Calculated properties

At the r2SCAN+rVV10 level, the (011) surface of K2P2S6 [Immm] shows a surface formation energy of 0.19 J/m2.
According to r2SCAN, the (102) surface of chalcopyrite BeGeN$_2$ has a surface formation energy of 2.44 J/m2.
At the r2SCAN+U level, the (01-12) surface of Ag$_4$Mn$_3$O$_8$ [R32, no. 155] shows a surface formation energy of 1.58 J/m2.
At the r2SCAN+rVV10 level, the (10-17) surface of BiSb3Se6 [R3m] shows a surface formation energy of 0.39 J/m2.
At the r2SCAN level, the (100) surface of NaMg$_4$Sn$_2$ [P4$_2$/mnm, no. 136] (remark: perhaps lowered by a distortion) shows a surface formation energy of 0.54 J/m2.
According to r2SCAN+rVV10, the (001) surface of Cu$_2$SiTe$_3$ [Cc, no. 9] (remark: may be polar) has a surface formation energy of 0.52 J/m2.
At the r2SCAN level, the (110) surface of Sr4SnN4 [C2/c] shows a surface formation energy of 0.86 J/m2.
At the r2SCAN level, the (100) surface of ZrGe4O10 [P-1] shows a surface formation energy of 1.17 J/m2.
At the r2SCAN level, the (010) surface of AgAsSe [Pnma, no. 62] shows a surface formation energy of 0.33 J/m2.
According to r2SCAN, the (001) surface of KAuSn [C2/m, no. 12] has a surface formation energy of 0.20 J/m2.
At the r2SCAN+rVV10 level, the (0001) surface of Pt$_2$In$_3$ [P-3m1, no. 164] shows a surface formation energy of 1.26 J/m2.
At the r2SCAN level, the (11-23) surface of La$_3$YO$_6$ [R-3, no. 148] shows a surface formation energy of 1.03 J/m2.
According to r2SCAN, the (111) surface of TiW$_3$N$_4$ [Pm-3m, no. 221] (remark: perhaps lowered by a distortion) has a surface formation energy of 0.37 J/m2.
According to r2SCAN+rVV10, the (210) surface of In2SbTe [P4/mmm] has a surface formation energy of 0.53 J/m2.
At the r2SCAN level, the (010) surface of Cs$_2$CrO$_4$ [Pnma, no. 62] (spin polarization neglected) shows a surface formation energy of 0.25 J/m2.
According to r2SCAN, the (051) surface of K$_4$NaTa$_5$O$_{15}$ [Pmm2, no. 25] (remark: may be polar) has a surface formation energy of 1.38 J/m2.